Computed values

We ran TASK on a Ge dangling bond with two Ge and one Si back-bond near the SiO2/Si0.25Ge0.75(001) interface, the Si0.25Ge0.75 relaxed (distance from interface 2 into the Si0.25Ge0.75: 0.5 Å) (remark: one site in one model; shallow levels aren't counted) and found that its stable charge with the Fermi level at the VBM of Si0.25Ge0.75 is 0.00 e and its stable charge with the Fermi level at the CBM of Si0.25Ge0.75 is -1 e.